Simulation summary

pristine (001) facet of monoclinic-phase HfO2, ordered monolayer of the thiol C12H23F3S (R-SH → RS* + H*, R = 12,12,12-trifluorododecyl, H* on a surface anion), surface density 2.53 molecules per nm², 2 in each cell
functional: optB88-vdW on rev-vdW-DF2 geometries
remark: this kind of calculation missed its lab check; such changes were mostly too negative; includes a rearrangement of the surface
work function change upon coating (vacuum level shift, no band bending): -0.29 eV

clean Mo(110), ordered monolayer of the thiol C4H10S (R-SH → RS* + ½ H2, R = butyl), surface density 4.09 molecules per nm², 2 in each cell
functional: r2SCAN+rVV10 on rev-vdW-DF2 geometries
remark: this kind of calculation missed its lab check; such changes were mostly too negative
ΔΦ: -2.01 eV

clean alpha-Al2O3 (0001), ordered monolayer of the carboxylic acid C7H6O2 (R-COOH → RCOO* + H*, R = phenyl, H* on a surface anion), surface density 2.56 molecules per nm², 1 in each cell
functional: r2SCAN+rVV10 on rev-vdW-DF2 geometries
remark: this kind of calculation missed its lab check; such changes were mostly too negative
work function change upon coating (vacuum level shift, no band bending): -0.28 eV

clean Ru(0001), ordered monolayer of the carboxylic acid C13H23F3O2 (R-COOH → RCOO* + ½ H2, R = 12,12,12-trifluorododecyl), surface density 3.17 molecules per nm², 1 in each cell
functional: optB88-vdW on rev-vdW-DF2 geometries
remark: this kind of calculation missed its lab check; such changes were mostly too negative; noisy by about 0.05 eV
ΔΦ: -0.16 eV

bare monoclinic WO3(001), ordered monolayer of the thiol C10H5F17S (R-SH → RS* + H*, R = 1H,1H,2H,2H-perfluorodecyl, H* on a surface anion), 1.84 molecules per nm², 1 per cell
functional: r2SCAN+rVV10 on rev-vdW-DF2 geometries
remark: this kind of calculation missed its lab check; such changes were mostly too negative; protons moved, so the layer isn't quite the equation's product
work function change upon coating (vacuum level shift, no band bending): -0.51 eV

bare Cu(111), ordered monolayer of the phosphonic acid C11H26NO3P (R-PO(OH)2 → RPO3H* + ½ H2, R = 11-aminoundecyl), 5.21 molecules per nm², 2 per cell
functional: BEEF-vdW on rev-vdW-DF2 geometries
remark: this kind of calculation missed its lab check; such changes were mostly too negative
ΔΦ: -0.76 eV

pristine TiN(100), ordered monolayer of the alkyne C10H18 (R-C≡CH → RCC* + ½ H2, R = octyl), surface density 3.74 molecules per nm², 1 in each cell
functional: rev-vdW-DF2
remark: this kind of calculation missed its lab check; such changes were mostly too negative
ΔΦ: 0.70 eV

clean W(110), ordered monolayer of the thiol C11H24OS (R-SH → RS* + ½ H2, R = 11-hydroxyundecyl), surface density 4.04 molecules per nm², 2 in each cell
functional: optB88-vdW on rev-vdW-DF2 geometries
remark: this kind of calculation missed its lab check; such changes were mostly too negative; noisy by about 0.05 eV
ΔΦ: -1.66 eV

clean anatase TiO2(101) surface, ordered monolayer of the phosphonic acid C2H7O3P (R-PO(OH)2 → RPO3H* + H*, R = ethyl, H* on a surface anion), surface density 5.17 molecules per nm², 2 in each cell
functional: rev-vdW-DF2
remark: this kind of calculation missed its lab check; such changes were mostly too negative; protons moved, so the layer isn't quite the equation's product
work function change upon coating (vacuum level shift, no band bending): -1.58 eV

clean Ag(111), ordered monolayer of the carboxylic acid C13H26O2 (R-COOH → RCOO* + ½ H2, R = dodecyl), surface density 5.56 molecules per nm², 2 in each cell
functional: optB88-vdW on rev-vdW-DF2 geometries
remark: this kind of calculation missed its lab check; such changes were mostly too negative; noisy by about 0.05 eV
ΔΦ: -0.28 eV

bare wurtzite ZnO(10-10), ordered monolayer of the thiol C12H26S (R-SH → RS* + H*, R = dodecyl, H* on a surface anion), surface density 2.98 molecules per nm², 1 in each cell
functional: BEEF-vdW on rev-vdW-DF2 geometries
remark: this kind of calculation missed its lab check; such changes were mostly too negative
work function change upon coating (vacuum level shift, no band bending): -1.10 eV